Computed values

Crystal  Space group  System  Functional  Remark  Highest Γ-point phonon frequency [cm⁻¹]
BiSn2Sr  P4/mmm  -  DFT (PBEsol)  without LO-TO splitting  141
Y2Pt2In  Immm  -  DFT (r2SCAN)  without LO-TO splitting  180
Al2GaP2As  I-4m2  -  GFN1-xTB (tight binding)  without LO-TO splitting  400
ScBaB2O6  R-3  -  DFT (PBEsol)  without LO-TO splitting  1264
CV2  P-3m1  +1% uniaxial strain along [0001]  PET-OMat-S (machine-learned potential)  without LO-TO splitting  661
PtCu2  P-3m1  -  CHGNet 0.3.0 (machine-learned potential)  without LO-TO splitting  211
SnTiS4  P3m1  -2% (0001) biaxial strain  PET-OMat-S+D3(BJ) (machine-learned potential)  without LO-TO splitting  388
SrK2GeCl6  R3  -  DFT (PBEsol)  without LO-TO splitting  243
Sc2LaBr3At6  Cm  -  r²SCAN+D3(BJ)  without LO-TO splitting  239
Zn2SrGeSi  I4mm  -  PET-OMat-S (machine-learned potential)  without LO-TO splitting  311
ordered Sn0.4Si0.2Ge0.4  R3m  -  GFN1-xTB (tight binding)  without LO-TO splitting  354
Mn2Ca3O5  Immm  -  rigid-ion Morse (force field)  doubtful: it relaxed to a cell whose proportions differ from the given one's by over 8%; without LO-TO splitting  653
Ta8Ga  I4/mmm  -  DFT (r2SCAN)  without LO-TO splitting  188
ZnCuAgSiSe4  I-4  +1% (100) biaxial strain  PET-MAD-S 1.6 (machine-learned potential)  without LO-TO splitting  391
ordered Ba0.25Sr0.75HgIn  Pm  -  DFT (r2SCAN)  without LO-TO splitting  139
Pd4W  I4/mmm  -  DFT (r2SCAN)  without LO-TO splitting  204
MoW2Nb3  P2/m  +1.5% [001] uniaxial strain  DFT (PBEsol)  without LO-TO splitting  247
SnSi4Ge2C  Cm  -  DFT (LDA)  without LO-TO splitting  730
B3 magnesium selenide  -  +2.4% biaxial strain in (111), no Poisson relaxation  r²SCAN+D3(BJ)  without LO-TO splitting  262
CdIn2SnN4  I-42m  on the lattice of CdIn2GeN4  PET-OMat-S (machine-learned potential)  without LO-TO splitting  661
AlIrMo6  Pm-3  -  DFT (PBEsol)  without LO-TO splitting  339
Zn3HgW2O8  P1  +2.4% uniaxial strain along [001], other dimensions held  DFT (r2SCAN)  without LO-TO splitting  899
Au2MgCa  P4/mmm  +2.4% shear deformation between [100] and [001]  HISS  without LO-TO splitting  233
KCuS  Cmcm  -  HSE03  without LO-TO splitting  408